Calculated properties

At the r²SCAN level, a neutral Se vacancy defect (Va(Se)) in O₁₁Se₃V₂ in P2₁/c (in the selenium-rich limit, 4e position at fractional coordinates 0.3, 0.14, 0.46) shows an unrelaxed defect formation energy of 8.39 eV and a net moment change of 2 μB.

At the r²SCAN level, a neutral V vacancy in NiV2S4 in C2/m (V-rich) shows an unrelaxed defect formation energy of 4.23 eV.